crystal & symmetry & method & result \\
\hline
V2Co2Au & P4/mbm & DFT-r2SCAN & principal EFG component Vzz at the V site 3.42 ×10²¹ V/m²; vanadium electric field gradient (EFG) asymmetry parameter 0.58; size of the V NMR quadrupolar coupling CQ 4.29 MHz; highest V NQR frequency 0.888 MHz; principal EFG component Vzz at the Co site 2.68 ×10²¹ V/m²; cobalt electric field gradient (EFG) asymmetry parameter 0.02 \\
Fr5O6At & C2/m, #12 & r2SCAN+rVV10 & minimum O–At interatomic distance 2.02 Å; minimum Fr–O interatomic distance 2.96 Å \\
strontium platinum oxide Sr2Pt3O8 & C2/m, #12 & DFT-r2SCAN & atomic volume 14 Å³/atom \\
RhPt3Ga & Cmcm & DFT-r2SCAN & density of states at the Fermi energy 0.80 per eV per atom \\
strontium vanadium oxide Sr16V12O39 & P1, #1 & r2SCAN+U & per-atom electron population of the occupied V(3d) states 3.0; V 3d-band center vs. VBM (occupied states) -3.80 eV; per-atom electron population of the occupied O(2p) states 5.1; O 2p-band center vs. VBM (occupied states) -3.86 eV \\
Sr2SnGeN & P21/m, #11 & r2SCAN+rVV10 & mean net atomic charge of Sr from Bader analysis 1.40 e; mean net atomic charge of Sn from Bader analysis -0.82 e; mean net atomic charge of Ge from Bader analysis -0.23 e; mean net atomic charge of N from Bader analysis -1.75 e \\
La2Rh3Au4 & Fmmm & DFT-r2SCAN & mean net atomic charge of La from Bader analysis 1.63 e; mean net atomic charge of Rh from Bader analysis -0.33 e; mean net atomic charge of Au from Bader analysis -0.57 e \\
LiCa3Si2N5 & C2/c & DFT-r2SCAN & average volume of lithium atoms by Bader partitioning 3.3 Å³; average volume of calcium atoms by Bader partitioning 12.2 Å³; average volume of silicon atoms by Bader partitioning 3.4 Å³; average volume of nitrogen atoms by Bader partitioning 17.8 Å³ \\
TiVCAs & P-3m1, #164 & DFT-r2SCAN & perceptual lightness L* 76; colour parameter a* 3; CIE 1976 b* coordinate 9; chroma in the CIE L*a*b* colour space 9 \\
cadmium beryllium selenide CdBeSe2 & Pmc21, #26 & DFT-r2SCAN & minimum Be–Se interatomic distance 2.23 Å; minimum Cd–Se interatomic distance 2.63 Å \\
Sr2Mg3In2 & C2/m & DFT-r2SCAN & atomic volume 30 Å³/atom \\
intermetallic La8Sn3Bi3 & C2, #5 & r2SCAN+rVV10 & stiffness coefficient c11 86.0 GPa; stiffness coefficient c12 30.4 GPa; stiffness coefficient c13 40.1 GPa; stiffness coefficient c22 98.0 GPa; stiffness coefficient c23 30.3 GPa; stiffness coefficient c33 85.2 GPa \\